r²SCAN predicts that RhSe2 in Pnma has a modulus of rigidity (G) of 48 GPa and a Young's modulus E of 124 GPa.
r²SCAN+rVV10 predicts that Ba2SrBeO4 in P-3c1 has a modulus of rigidity (G) of 38 GPa and a Young's modulus E of 98 GPa.
r²SCAN gives Ti6O in P-31c a modulus of rigidity (G) of 30 GPa and a Young's modulus E of 84 GPa.
r²SCAN gives Zr12Si8SeS3 in P-1 a modulus of rigidity (G) of 82 GPa and a Young's modulus E of 204 GPa.